Simulation summary

Crystal, Case, Method, Remark, Lower bound of log10 of the TiN(100)-to-SiO2 uptake-rate ratio at 150 °C, Lower bound of log10 of the TiN(100)-to-SiO2 uptake-rate ratio at 250 °C, Lower bound of log10 of the TiN(100)-to-SiO2 uptake-rate ratio at 350 °C, Upper bound of the log10 uptake-rate ratio of TiN(100) to SiO2 at 150 °C, Upper bound of the log10 uptake-rate ratio of TiN(100) to SiO2 at 250 °C, Upper bound of the log10 uptake-rate ratio of TiN(100) to SiO2 at 350 °C
TiN(100) (bare) versus OH-terminated a-SiO2 at 4.1 per nm², "initial uptake of RuO4 after the inhibitor 1,2,4-triazole (100 Pa; a full layer wherever it stays), precursor supplied at 10 Pa", transition-state theory on r2SCAN+rVV10 (no better than guessing on published processes), "this method missed its lab check on sticking probabilities; first steps on ideal surfaces, not a film's selectivity; one patch of a glass that a learned potential made; the limits are for a further step that takes 1 s or no time; the slab has a lower form; this approach missed its lab check on selectivity; uptake on TiN(100) is rough", 0.4, 0.4, 0.5, 12.4, 12.5, 12.5